First-principles data

r2SCAN predicts that the (100) surface of Sc3NiC4 (space group Immm) (6.8 Å film) has a density of states within about 0.2 eV of the Fermi energy of 0.563 states/eV per atom.
LDA predicts that the neutral Zn vacancy in Ca4ZnAl (space group P4/mmm) (24-atom cell, chemical potentials of the pure elements) (remark: doubtful: it includes the strain energy of another functional's geometry) has an E_form of 1.05 eV.